DFT results

According to DD-PBE0 on HSE06 geometries, H_i-La_Zr in monoclinic zirconia (charge +1, spin 1/2, about C1 symmetry, nucleus: Zr with 7 O at 2.01 to 2.37 Å, 2.13 Å from the atom with the most spin) (remark: a lower, rearranged state exists) has a quadrupole interaction constant eQV_zz/h for zirconium-91 of -45.4 MHz and a N↑ − N↓ in the atom's Voronoi cell of -0.014 electrons.

According to r²SCAN on HSE06 geometries, the point defect Au_Hf in ordered Hf0.5Zr0.5O2 (space group Pc, no. 7) (polar orthorhombic phase, Hf and Zr in alternate (001) planes, charge -2, spin 1/2, about C1 symmetry, nucleus: Zr with 7 O at 2.05 to 2.23 Å, 3.44 Å from the atom with the most spin) (remark: not checked against measurements) has a quadrupole interaction constant eQV_zz/h for zirconium-91 of -20.7 MHz.